ZrScCa2O6 (P21/c) by r²SCAN -> theoretical whole band gap of the insulating spin 5.19 eV
Cd2Pr (P6/mmm) by r²SCAN -> interband ε2 (3 eV) 13, interband ε2 (5 eV) 7.2
Sr2HfTaO6 (Fm-3m) by r²SCAN -> reflectance (450 nm) 5 %, reflectance (550 nm) 1 %, reflectance (633 nm) 14 %, reflectance (650 nm) 15 %
Lu2LiSe3 (Immm) by r²SCAN -> energy of formation -1.87 eV/atom
FeRh2Si (I4/mmm) by r²SCAN -> reflectance (450 nm) 56 %, reflectance (550 nm) 52 %, reflectance (633 nm) 48 %, reflectance (650 nm) 48 %
Mn12Sc (I-4m2) by r²SCAN -> states at the Fermi level per eV per atom of its element (Sc 3d) 0.53, states at the Fermi level per eV per atom of its element (Mn 3d) 0.26
Zr2YN3 (P-3m1) by r²SCAN -> mean Bader charge (Y) 1.82 e, mean Bader charge (Zr) 2.04 e, mean Bader charge (N) -1.97 e
Fe3Gd2Si5 (P4/mnc) by r²SCAN -> energy of formation -0.53 eV/atom
PuCoTlS3 (P21/m) by r²SCAN -> theoretical band gap 0.08 eV
ZrPu2Cs3Te6 (C2/m) by r²SCAN+rVV10 -> energy of formation -1.37 eV/atom
SnCa (I4/mmm) by r²SCAN -> resistivity times mean free path along worst axis 51.5 ×10⁻¹⁶ Ω m²
Sn2Cu4Sc3 (P-62m) by r²SCAN -> states at Fermi level with spin-orbit coupling 0.62 per eV per atom
Cu3PtSr2As4 (P-4m2) by r²SCAN -> absorption of a small sphere in water (400 to 700 nm) 22 μm²/μm³, absorption of a small sphere in water (700 to 1350 nm) 8.6 μm²/μm³
GaCrF6 (R-3) by r²SCAN+U -> other spins edge below the valence band top 2.14 eV, other spins edge above the conduction band bottom 0.94 eV
Sc2Mg2Ag2AuTl (P-4m2) by r²SCAN -> states at Fermi level with spin-orbit coupling 0.48 per eV per atom
CH14CoN11O7 (I41md) by r²SCAN+rVV10 -> hole mass (in the ab plane) 31 m_e, hole mass (along c) 6.9 m_e
Ba4PdP2 (I-42d) by r²SCAN+rVV10 -> electron mass (in the ab plane) 1.5 m_e, electron mass (along c) 0.16 m_e
RbGe2N3 (Cmc21) by r²SCAN -> volume 13.4 Å³/atom
Ga2InBa2As4 (C2/m) by r²SCAN+rVV10 -> mean Bader charge (Ba) 1.32 e, mean Bader charge (In) 0.77 e, mean Bader charge (Ga) 0.59 e, mean Bader charge (As) -1.15 e
Pt2LaCa2 (P21/m) by r²SCAN -> reflectance (450 nm) 36 %, reflectance (550 nm) 43 %, reflectance (633 nm) 52 %, reflectance (650 nm) 53 %
Mn3CrTa4 (P4/mmm) by r²SCAN -> interband ε2 (3 eV) 28, interband ε2 (5 eV) 15
NbNi15Sn4 (P4/mmm) by r²SCAN -> field gradient Vzz (Nb) 2.81 ×10²¹ V/m², field gradient's asymmetry (Nb) 0.00, quadrupole coupling size (Nb) 21.8 MHz, highest NQR line (Nb) 3.63 MHz
Ga2ZnPt2Sr (P-3m1) by r²SCAN -> interband ε2 (3 eV) 11, interband ε2 (5 eV) 4.7
MnAuSb (F-43m) by r²SCAN -> elastic constant (C11) 104 GPa, elastic constant (C12) 78.9 GPa, elastic constant (C44) 33.6 GPa